At the r2SCAN level, Cd$_{2}$In$_{2}$O$_{5}$ (space group R3m, #160) shows a cell parameter a of 3.543 Å and a c-axis length of 36.46 Å. At the HSE06 level, the (11-20) Ba$_{2}$Pt surface (space group R-3m, #166) (9.0 Å film) shows a workfunction of 2.33 eV. According to SevenNet-l3i5 (machine-learned potential), LiMgLa2Au4Zn4 (space group C2/m) has a mean atomic volume of 20.7 Å³/atom. According to PBEsol, NbRhAu (space group I4mm) (remark: without LO-TO splitting) has a highest phonon wavenumber at q = 0 (without LO–TO splitting) of 204 1/cm.